First-principles data

mBJ gives a neutral P self-interstitial (P(i)) in LiPSr [P63/mmc] (supercell of 24 atoms) a calculated maximum gap around the Fermi energy of 1.586 eV and a calculated energy of the lowest unoccupied state relative to the highest occupied state of 0.000 eV.
GGA-PBEsol gives the (100) surface of HRbS [Cmcm] (d_slab = 9.8 Å) a calculated Eg^dir of 2.970 eV.
LDA (VWN) gives the (110) surface of rock salt ILi (d_slab = 10.5 Å) (remark: doubtful: it includes the strain energy of another functional's geometry) a γ_surf of 0.30 J m-2.
r2SCAN+SOC predicts that Sr2Ir3CuGa4 [P-4m2] (remark: doubtful: it includes the strain energy of another functional's geometry) has an E_form of -0.53 eV atom⁻¹.
PET-OMAD-S (machine-learned potential) gives Sc2Rh4TlAl [P4/mmm] a cell volume per atom of 15.5 Å³/atom.
HSE predicts that Ba3IrO6 [C2/m] has a largest atomic spin magnetic moment of 1.726 Bohr magnetons.
CAM-B3LYP gives BrI2NbO [C2/m] a calculated maximum gap around the Fermi energy of 3.943 eV and a calculated energy of the lowest unoccupied state relative to the highest occupied state of 3.943 eV.
MS1 predicts that the (10-10) surface of Ca2SnTe3 [P-3m1] (d_slab = 11.6 Å) has an ionization potential of 3.69 eV.
PET-OMat-S (machine-learned potential) gives AlMg3Zn [C2/m] (remark: without LO-TO splitting) a highest phonon wavenumber at q = 0 (without LO–TO splitting) of 310 cm⁻¹.
GGA-PBEsol predicts that the (100) surface of AlMn [Pmma] (d_slab = 8.5 Å) has a near-Fermi-level density of states (DOS, window half-width ≈ 0.2 eV) of 0.788 states/eV per atom, a spin polarization around the Fermi energy of -38.96 % and a largest atomic spin magnetic moment of 2.716 Bohr magnetons.
r2SCAN+rVV10 gives a 2D slab of NbS8Zr3 [R-3m] (2 layers thick) a WF of 5.51 eV.
r²SCAN gives neutral antisite Au on the Pt sublattice (AuPt) in AuPt [P63/mmc] (supercell of 48 atoms) a near-Fermi-level density of states (DOS, window half-width ≈ 0.4 eV) of 0.595 states/eV per atom.
optB88-vdW gives AgSnSb [F-43m] a cell volume per atom of 27.4 Å³/atom.
DFT-LDA gives Ge4NbTa2Ti3 [Amm2] a near-Fermi-level density of states (DOS, window half-width ≈ 0.4 eV) of 0.424 states/eV per atom.
r2SCAN+SOC gives Bi incorporated on the Ge sublattice (BiGe) in Ge2SiTi3Zr3 [P31m] (1 out of 12) (remark: doubtful: it includes the strain energy of another functional's geometry) a substitution energy E_sub of 1.30 eV.
MACE-MPA-0 (machine-learned potential) predicts that WMo2CrC4 [Pmm2] has a cell volume per atom of 9.9 Å³/atom.